DFT results

Crystal & Space group & Case & Functional & Remark & Result \\
\hline
HfO2 & Pca21 & Y on Hf's site next to a vacancy of O & HSE06 hybrid DFT & the host may rearrange around Y_Hf(+1) & E_bind for Fermi level at the host's own trapped hole's level (> 0 is attractive) 0.36 eV \\
α-quartz SiO2 & P3221 & Mg on Si's site next to interstitial Cu & HSE06 hybrid DFT & Mg_Si–Cu_i(+1) can rearrange into a lower defect; Mg_Si–Cu_i can rearrange into a lower defect; the host may rearrange around Mg_Si(0) & E_bind for Mg_Si⁰ + Cuᵢ⁺ → (Mg_Si–Cuᵢ)⁺ (> 0 is attractive) 2.93 eV \\
3C-silicon carbide & - & Al-C pair (Al_Si–C_Si) & HSE06 hybrid DFT & Al_Si(0) may not be converged & E_bind for Fermi energy at the valence band edge (> 0 is attractive) 0.25 eV; E_bind for neutral pair from neutral constituents (> 0 is attractive) 0.22 eV \\
m-zirconia & - & C-Ca pair (C_O–Ca_Zr) & HSE06 hybrid DFT & C_O(+6) may not be converged; the host may rearrange around Ca_Zr(0) & E_bind for Fermi level at the host's own trapped hole's level (> 0 is attractive) 0.90 eV \\
HZO & Pc, no. 7 & Al-La pair (Al_Hf–La_Zr), ordered alloy structure & HSE06 hybrid DFT & the host may rearrange around Al_Hf–La_Zr(+1); a lower state of Al_Hf–La_Zr(+1) may be missing; Al_Hf–La_Zr can rearrange into a lower defect; the host may rearrange around Al_Hf(+1); the host may rearrange around La_Zr(+2) & E_bind for Fermi level at the host's own trapped hole's level (> 0 is attractive) 1.54 eV \\
wurtzite ZnO & P63mc & Na on Zn's site next to interstitial Zn & HSE06 hybrid DFT & Na_Zn–Zn_i(+1) has rearranged away from the named sites; a level of Na_Zn may be missing & E_bind for Na_Zn⁻ + Znᵢ²⁺ → (Na_Zn–Znᵢ)⁺ (> 0 is attractive) 2.36 eV \\
ZB gallium arsenide & - & N-O pair (N_As–O_As) & r2SCAN meta-GGA & the host may rearrange around N_As–O_As(-1); the host may rearrange around O_As(-1) & E_bind for N_As⁰ + O_As⁻ → (N_As–O_As)⁻ (> 0 is attractive) 0.39 eV \\
β-Ga2O3 & C2/m & Ge on Ga's site next to Ge on Ga's site & HSE06 hybrid DFT & - & E_bind for Fermi level at the host's own trapped hole's level (> 0 is attractive) -0.34 eV; E_bind for Fermi energy at mid-gap (> 0 is attractive) -0.34 eV; E_bind for Fermi energy at the conduction band edge (> 0 is attractive) -0.34 eV; E_bind for neutral pair from neutral constituents (> 0 is attractive) -0.34 eV \\
α-gallium nitride & - & C-Ca pair (C_N–Ca_Ga) & r2SCAN meta-GGA & - & E_bind for C_N⁰ + Ca_Ga⁻ → (C_N–Ca_Ga)⁻ (> 0 is attractive) 0.49 eV; E_bind for C_N⁻ + Ca_Ga⁻ → (C_N–Ca_Ga)²⁻ (> 0 is attractive) -1.32 eV \\
theta-alumina & C2/m, no. 12 & Mg-vacancy pair (Mg_Al–V_Al) & r2SCAN meta-GGA & Mg_Al–v_Al(-3) may not be converged; Mg_Al–v_Al can rearrange into a lower defect & E_bind for Mg_Al⁻ + V_Al²⁻ → (Mg_Al–V_Al)³⁻ (> 0 is attractive) -0.54 eV \\